DFT results

formula, space group, case, experiment, method, remark, surface energy [J/m²]
AlB₂ (aluminium diboride), "P6/mmm, #191", "(101̄1) surface, 6.1 Å thick film", -, SCAN+rVV10, doubtful: it includes the strain energy of another functional's geometry, 1.92
SrRu₂O₆(101̄1), "P6₃/mcm, #193", 4.1 Å thick film, -, WC, doubtful: it includes the strain energy of another functional's geometry, 0.90
La₂PdNiCu(010), "P2₁/m, #11", 14.5 Å thick film, -, r²SCAN, -, 1.13
NbMo(100), "P4/nmm, #129", 9.0 Å thick film, -, HSEsol, doubtful: it includes the strain energy of another functional's geometry, 2.98
Al (aluminium), "R3̄m, #166", "(101̄1) surface, 12.2 Å thick film", "Al (Fm-3m): mean surface energy 1.1 J/m² (300 K, approximate)", vdW-DF-cx, doubtful: it includes the strain energy of another functional's geometry, 1.10
Sc₄GaAlN₂(112̄0), "P6̄m2, #187", 6.4 Å thick film, -, GGA-PBEsol, -, 1.61
FeB-type zirconium monogermanide(001), -, 13.4 Å thick film, -, r²SCAN, -, 1.41
LiTaRuSi(110), "F4̄3m, #216", 19.1 Å thick film, -, vdW-DF-cx, doubtful: it includes the strain energy of another functional's geometry, 2.55
Mg₆AgAl(100), "I4/mmm, #139", 11.2 Å thick film, -, r²SCAN, -, 0.81
Sc2HfIn, P4/mmm, "(110) surface, 4.6 Å film", -, mBEEF, doubtful: it includes the strain energy of another functional's geometry, 1.13
PbSn₅Te₆(010), "C2/m, #12", 20.1 Å thick film, -, SCAN+rVV10, doubtful: it includes the strain energy of another functional's geometry, 0.40
Zn₅S₄Se(100), "I4̄m2, #119", 5.7 Å thick film, -, PBEsol+D3(BJ), doubtful: it includes the strain energy of another functional's geometry, 0.88
CsMgBr3, P63/mmc, "(10-10) surface, 6.5 Å film", -, GGA-PBEsol, -, 0.09
Y₄HfN₅(110), "I4/m, #87", 21.3 Å thick film, -, PET-OMAD-S (machine-learned potential), -, 1.75
Nb₈In(110), "I4/mmm, #139", 20.8 Å thick film, -, GGA-PBEsol, -, 2.69
Pd8As2P, C2/m, "(100) surface, 6.7 Å film", -, PET-MAD-S 1.6 (machine-learned potential), -, 1.14
CaNi₂In₂(010), "C2/m, #12", 9.9 Å thick film, -, GGA-PBEsol, -, 1.14
SrPdAl₃(100), "I4mm, #107", 8.7 Å thick film, -, mBEEF, doubtful: it includes the strain energy of another functional's geometry, 1.02
MnPtAl(112̄0), "P6₃/mmc, #194", 4.3 Å thick film, -, GGA-PBEsol, -, 1.85
Fe₂Co₂Ni(112̄0), "R3m, #160", 6.2 Å thick film, -, HSE06, doubtful: it includes the strain energy of another functional's geometry, 1.82
HfCoNiIn(110), "F4̄3m, #216", 6.6 Å thick film, -, PET-OMat-S (machine-learned potential), -, 1.57
Ba₂InO₄(100), "I4/mmm, #139", 10.5 Å thick film, -, r²SCAN, -, 0.84
Co₂Pd(101̄0), "P6̄2m, #189", 3.9 Å thick film, -, r²SCAN, -, 2.01
La₂Rh(112̄0), "R3̄m, #166", 6.4 Å thick film, -, optPBE-vdW, doubtful: it includes the strain energy of another functional's geometry, 0.96
PtSn₂(010), "P2₁/c, #14", 6.6 Å thick film, -, GGA-PBEsol, -, 0.90
MoP, I41md, "(110) surface, 4.5 Å film", -, r²SCAN, -, 2.06
Ba₂MgAu(112̄0), "R3m, #160", 19.0 Å thick film, -, vdW-DF-C09, doubtful: it includes the strain energy of another functional's geometry, 0.72
Sc₃Sb₂Te(100), "C2/m, #12", 14.5 Å thick film, -, r²SCAN, -, 0.52
Th₂Ge(101), "I4/mcm, #140", 6.9 Å thick film, -, GGA-PBEsol, -, 1.44
TaAlSi(0001), "P3₂12, #153", 6.7 Å thick film, -, WC, doubtful: it includes the strain energy of another functional's geometry, 2.21
BeZnSe₂(010), "Pmc2₁, #26", 19.8 Å thick film, -, r2SCAN+D3(BJ), -, 0.63
MgSnGe₂O₆(001), "C2/c, #15", 10.7 Å thick film, -, r2SCAN+rVV10, -, 0.87